Simulation summary

[DFT-r2SCAN] F at the Rh/TiN coincidence phase boundary with (111) planes facing each other and Ti-terminated TiN, lowest-energy site, one solute atom per 1.00 nm², 16:13 surface unit cell match, twist angle 13.9°, TiN strain -0.4% and -0.4% (remark: an idealized interface, with no sites tried inside the TiN): minimum F-Ti distance from the solute = 1.97 angstrom, minimum F-Rh distance from the solute = 2.45 angstrom, minimum F-N distance from the solute = 2.46 angstrom, Bader charge of the F solute = -0.80 e, local magnetic moment of the F solute from Hirshfeld analysis = 0.00 μB, Voronoi volume VV of solute F = 10.0 Å3